First-principles data

We ran r²SCAN on Ca2ZnN2 (I4/mmm) and found that its lattice parameter a is 3.578 angstrom, its lattice parameter c is 12.56 angstrom, its volumetric mass density is 3.586 g/cm3, its nearest-neighbor distance averaged over all atoms is 2.059 angstrom and its minimum interatomic distance is 1.828 angstrom. As measured, it has a = 3.583, c = 12.658 Å.

When RhAl₃ (P6₃/mmc, No. 194) is calculated with PET-MAD-S 1.6 (machine-learned potential), the E_form is -0.71 eV/atom.

When W₃VS₅Se₃ (P3m1, No. 156) is calculated with HSE06+D3(BJ), the largest on-site spin moment is 1.117 μB.

We ran HSE on the (100) facet of ZrMnPt₂ (I4/mmm, No. 139) (6.0 Å film) and found that its workfunction is 4.10 eV.